DFT results

[ωB97X-D3(BJ)] the gas-phase ligand exchange RuCl4 + SiH(CH3)3 → RuHCl3 + SiCl(CH3)3 (remark: a ground state's spin is unsure): new Ru–H bond length in the first product = 1.52 Å, Mayer bond order (MBO) of the newly formed Ru–H bond in the first product = 0.95, charge on Ru in the first product from Hirshfeld population analysis = 0.44 e